Formula	Space group	System	Method	Remark	Electron affinity [eV]
In2Sb4Se4Te5	-	two-dimensional crystal	DFT-r2SCAN	doubtful	4.7
F6RaW (11-20)	R-3m, No. 166	7.6-Å-thick slab	DFT-r2SCAN	-	3.7
AlGaN4Sc2 (010)	C2/m, No. 12	4.6-Å-thick slab	DFT-HSE06	-	2.7
As2Mg2Sr (11-20)	P-3m1, No. 164	17.6-Å-thick slab	HISS	-	2.6
Ga2S2Te	Cc	(010) surface, 10.4 Å film	DFT-r2SCAN	-	4.4
AsGaNa (001)	C2/m, No. 12	14.2-Å-thick slab	vdW-DF-C09	-	2.3
OSSb2Se	C2/m, No. 12	two-dimensional crystal, 1-layer slab	rVV10	-	3.7
KTlCl2	R3m	(11-20) surface, 6.5 Å film	mBEEF	-	1.9
H4MgSr (010)	Cmc21, No. 36	6.6-Å-thick slab	sX-LDA	-	2.3
CaSn2SrZn2 (11-20)	P3m1, No. 156	4.7-Å-thick slab	DFT-HSE06	-	2.7
BaO6RhTa (11-20)	P312, No. 149	5.3-Å-thick slab	DFT-PBEsol	-	5.4
GeSSe9Sn4	Cm, No. 8	two-dimensional crystal, 1-layer slab	DFT (LDA)	doubtful	5.7
ilmenite-type zinc metasilicate (11-20)	-	4.8-Å-thick slab	HISS	-	3.1
PtS4Se2Sn2	-	two-dimensional crystal	DFT-HSE06	doubtful	4.6
I2O2Sr2Zn	-	two-dimensional crystal	DFT-PBEsol	-	3.5
Cl2Cs (010)	C2/m, No. 12	11.8-Å-thick slab	DFT-PBEsol	-	3.7
lanthanum scandate (LaScO3)	P-6m2, No. 187	(11-20)-oriented surface, 8.9-Å-thick slab	DFT-HSE06	-	3.9
strontium orthosilicate (Sr2SiO4)	P21/m, No. 11	(010)-oriented surface, 14.2-Å-thick slab	DFT-HSE06	-	1.5
CsCaI3	R-3c	(10-10) surface, 10.0 Å film	DFT-HSE06	-	2.0
Ga4In2S3Te3	Cm, No. 8	two-dimensional crystal, 2-layer	vdW-DF-cx	doubtful	4.4
α-YSF	P4/nmm	(100) surface, 20.5 Å film	r2SCAN+D3(BJ)+SOC	-	3.9
LiLuSTe (11-20)	P3m1, No. 156	6.1-Å-thick slab	DFT (LDA)	-	3.6
zinc-blende lithium chloride (110)	-	7.7-Å-thick slab	DFT (LDA)	-	2.0
Al3AsBP3 (010)	Pmm2, No. 25	9.3-Å-thick slab	DFT-r2SCAN	-	4.9
MgS	P63mc	(10-10) surface, 3.5 Å film	DFT-r2SCAN	-	3.3
Cl6In2Zr (001)	C2/m, No. 12	22.9-Å-thick slab	DFT-PBEsol	doubtful: the cell may not be fully relaxed	4.2
Br6GeRbSc (11-20)	P312, No. 149	10.5-Å-thick slab	DFT-HSE06	-	3.0
SrTa2O6	-	(010) film, about 8 Å thick (on the ordered crystal's own axes), with Sb for the outermost Ta	DFT-PBEsol	-	4.1
Hf3S2Se3Te	Cm	sheet, 2 layers	rVV10	doubtful	5.0
potassium azide (KN3)	R-3m, No. 166	(11-20)-oriented surface, 4.1-Å-thick slab	DFT-HSE06	-	0.9
PSb2Y3 (100)	I4/mmm, No. 139	4.2-Å-thick slab	DFT (LDA)	-	3.9
KScSeTe	R3m	(11-20) surface, 6.1 Å film	DFT-HSE06	-	2.8